Computed values

## Hg4MgSeTe4 (R3m)
PET-OMAD-S (machine-learned potential) results
formation energy: -0.27 eV atom⁻¹

## AgCuInSc (F-43m), biaxially strained by -2% in the (001) plane
HSE06 results
lowest ω_opt(Γ) (< 0 if imaginary): 106.1 cm-1

## N4Sc2Zr3 (P-3m1)
optB88-vdW results
calculated VBM–CBM gap: 0.00 eV

## BiInO6Sb2 (Pc)
PBEsol results
electron effective mass: 0.52 m_e

## FTi (R-3m), 6 GPa
r²SCAN+D3(BJ) results
calculated VBM–CBM gap: 0.00 eV

## CaGe2PdPt (I-4m2)
PBEsol results
ρ × λ parallel to the c axis: 12.87 10⁻¹⁶ Ω m²

## Cu2InGaS4 (I-4), +1.5% uniaxial strain along [110]
HSE06 results
c: 10.77 Å
volumetric mass density: 4.487 g/cc
mean NN distance: 2.332 Å
d_min(In–first shell): 2.472 Å
largest In–ligand distance in the first coordination shell: 2.476 Å
average Poisson strain: -0.442 %

## Ge2Si3Sn (P3m1)
PET-OMat-S (machine-learned potential) results
stiffness matrix element C44: 36.64 GPa
Hill-averaged Poisson ratio: 0.238
calculated Vickers hardness (empirical relation): 6.110 GPa
vL (polycrystal): 5.385 km/s
speed of sound (shear waves, polycrystal): 3.159 km/s
Debye temperature from elastic constants: 362.6 K